DFT results

| Crystal | Symmetry | Case | Theory | Result |
|---|---|---|---|---|
| rock-salt YTe | Fm-3m | - | DFT-PBE | electronic density of states near the Fermi level (within about 0.2 eV) 0.605 states/eV per atom; Fermi-surface average of v_F 7.558 10⁵ m/s; arithmetic mean of the Voigt and Reuss shear moduli 21.88 GPa; VRH Young's modulus 58.78 GPa; C11 156.0 GPa; C12 15.61 GPa |
| manganese(II) chloride | C2/m, No. 12 | -2% biaxial strain in the (001) plane | DFT-PBEsol | largest atomic spin magnetic moment 4.285 μ_B |
| Sn2SSe | R-3m | - | DFT-PBE | E_form -0.42 eV atom⁻¹ |
| ScSbSeTe2 | - | 2D slab | DFT-r2SCAN | electron band mass 0.27 m0 |